Computed values

Formula & Symmetry & Case & Functional & Remark & Result \\
\hline
calcium indium gallium phosphide (Ca2InGaP2) & No. 99 & - & r2SCAN meta-GGA & - & electronic DOS in a window of about ±0.4 eV centered on the Fermi energy 0.254 states/eV per atom \\
strontium gold germanide (Sr5Au4Ge) & No. 123 & barium-on-strontium substitution (Ba_{Sr}) (site 3 of 3), 1 in 20 & r²SCAN+D3(BJ) & - & electronic DOS in a window of about ±0.4 eV centered on the Fermi energy 0.543 states/eV per atom \\
cobalt nickel oxide (Co3Ni2O8) & No. 12 & neutral nickel vacancy (V_{Ni}), 26-atom cell & DFT (PBEsol) & - & electronic DOS in a window of about ±0.4 eV centered on the Fermi energy 0.722 states/eV per atom; largest local spin magnetic moment μ_spin 1.173 μ_B \\
calcium copper indium silicide (Ca3CuIn3Si2) & No. 157 & - & HSE06 hybrid DFT & - & electronic DOS in a window of about ±0.4 eV centered on the Fermi energy 0.209 states/eV per atom \\
LiLaGe2 & Pnma & neutral Li vacancy, 32-atom cell & HSE06 hybrid DFT & - & electronic DOS in a window of about ±0.4 eV centered on the Fermi energy 0.210 states/eV per atom \\
Hf4NbCN4 & R3m & neutral Hf vacancy (site 4 of 4), 30-atom cell & TM & - & electronic DOS in a window of about ±0.4 eV centered on the Fermi energy 0.273 states/eV per atom \\
Co2Pd3Ni3 & Cm & neutral Ni-on-Pd antisite (next to 4 Co, 5 Ni and 3 Pd), 24-atom cell & HISS & doubtful: the cells may be in different spin or electronic states, so their differences needn't come from the stated change & electronic DOS in a window of about ±0.4 eV centered on the Fermi energy 0.264 states/eV per atom; spin polarization near EF -17.59 %; net spin magnetic moment per cell 22.11 μ_B; largest local spin magnetic moment μ_spin 2.014 μ_B \\
intermetallic NbFeRh6 & No. 123 & - & DFT (PBEsol) & - & electronic DOS in a window of about ±0.4 eV centered on the Fermi energy 0.854 states/eV per atom; spin polarization near EF 10.12 %; largest local spin magnetic moment μ_spin 3.041 μ_B \\
calcium lanthanum telluride (CaLa2Te3) & No. 164 & - & r2SCAN meta-GGA & - & electronic DOS in a window of about ±0.4 eV centered on the Fermi energy 0.471 states/eV per atom \\
Co8PdS8 & I4/mmm & Zn substituting for Co, 1 in 16 & BEEF-vdW & - & electronic DOS in a window of about ±0.4 eV centered on the Fermi energy 0.617 states/eV per atom \\
scandium iron arsenide (ScFe4As2) & No. 136 & - & DFT (PBEsol) & - & electronic DOS in a window of about ±0.4 eV centered on the Fermi energy 0.999 states/eV per atom; spin polarization near EF 3.14 %; largest local spin magnetic moment μ_spin 1.048 μ_B \\
hafnium zirconium titanium silicide (HfZr2TiSi8) & No. 38 & tantalum-on-zirconium substitution (Ta_{Zr}), 25% Ta & WC & - & electronic DOS in a window of about ±0.4 eV centered on the Fermi energy 0.339 states/eV per atom \\
Nb4PdPt3Ge4 & Pm & - & HSEsol & - & electronic DOS in a window of about ±0.4 eV centered on the Fermi energy 0.410 states/eV per atom; NbPtGe–NbPdGe mixing energy (Pnma endmembers as reference) -3.819 meV/atom \\
TaMoRu3Pt3 & P-6m2 & - & optB86b-vdW & - & electronic DOS in a window of about ±0.4 eV centered on the Fermi energy 0.635 states/eV per atom \\
Sc4SiSe3 & No. 139 & neutral silicon vacancy (V_{Si}), 32-atom cell & HSE06 hybrid DFT & - & electronic DOS in a window of about ±0.4 eV centered on the Fermi energy 0.392 states/eV per atom \\
Cr2AlC MAX phase & P63/mmc & Pd substituting for Cr, 1 in 16 & TM & doubtful & electronic DOS in a window of about ±0.4 eV centered on the Fermi energy 0.709 states/eV per atom; spin polarization near EF 12.75 %; net spin magnetic moment per cell 10.03 μ_B; largest local spin magnetic moment μ_spin 1.207 μ_B \\